the reaction Al(N(CH3)2)(Me-amd)* → Al(N(CH3)2)* + Me-amd* on Al-terminated NiAl(100), Me-amd: N,N'-dimethylacetamidinate | rev-vdW-DF2 (remark: this method missed its lab check) | E_a from the adsorbed reactant: 0.67 eV
elementary step Si₃H₈(ads) → SiH₃SiHSiH₃(ads) + H(ads) on CsCl-structured RuSi(110) terminated by both Ru and Si, at CO precoverage of 6.2 nm⁻², 0.97 nm² cell | RPBE//rev-vdW-DF2 (remark: it may split as it lands; the barrier may be too high, as the path starts above the reactants' lowest state; the reactant is unbound in this method, so this means little) | E_a from the adsorbed reactant: 1.17 eV
reaction Ir(EtCp)(chd)* → Ir(cyclo[CH2CHCHCHCHCH])(EtCp)* + H* on Ir(211) precovered with 7.7 NH per nm², 1.82 nm² cell, chd: 1,3-cyclohexadiene | RPBE//rev-vdW-DF2 (remark: an adsorbate's ring lies on the surface, and has nearly left its metal; the reactant is unbound in this method, so this means little) | E_a from the adsorbed reactant: 0.81 eV
CH₃C(CH₂)NH₂* → CH₂C(CH₂)NH₂* + H* step on a η2-CuAl(001) slab with Al/Cu termination, Miller indices referred to axes b < c < a | r2SCAN+rVV10//rev-vdW-DF2 (remark: the same calculation in rev-vdW-DF2 missed its lab check) | E_a from the adsorbed reactant: 1.27 eV | E_a,app (from the gas-phase reactant): -0.79 eV